monoclinic TiPd4Sn (space group C2/m) was studied in r2SCAN, where its Fermi-level DOS projected onto Ti 3d orbitals (per eV per Ti atom) equals 1.06, its Fermi-level DOS projected onto Pd 4d orbitals (per eV per Pd atom) equals 0.26, its Fermi-level DOS projected onto Sn 5s orbitals (per eV per Sn atom) equals 0.087 and its Fermi-level DOS projected onto Sn 5p orbitals (per eV per Sn atom) equals 0.43.
rhombohedral Na4ZnCr3O8 (space group R-3m) was studied in r2SCAN+U, where its Fermi-level DOS projected onto Zn 3d orbitals (per eV per Zn atom) equals 0.15, its Fermi-level DOS projected onto Cr 3d orbitals (per eV per Cr atom) equals 0.89 and its Fermi-level DOS projected onto O 2p orbitals (per eV per O atom) equals 0.29.
monoclinic Sc3Pt2Si4 (space group C2/m) was studied in r2SCAN, where its Fermi-level DOS projected onto Sc 3d orbitals (per eV per Sc atom) equals 0.64, its Fermi-level DOS projected onto Pt 5d orbitals (per eV per Pt atom) equals 0.20 and its Fermi-level DOS projected onto Si 3p orbitals (per eV per Si atom) equals 0.18.
Within r2SCAN+U, monoclinic Bi2NiCoO6 (space group P21/c) is found to have a Fermi-level DOS projected onto Bi 6s orbitals (per eV per Bi atom) of 0.31, a Fermi-level DOS projected onto Bi 6p orbitals (per eV per Bi atom) of 0.027, a Fermi-level DOS projected onto Ni 3d orbitals (per eV per Ni atom) of 0.13, a Fermi-level DOS projected onto Co 3d orbitals (per eV per Co atom) of 0.35 and a Fermi-level DOS projected onto O 2p orbitals (per eV per O atom) of 0.41.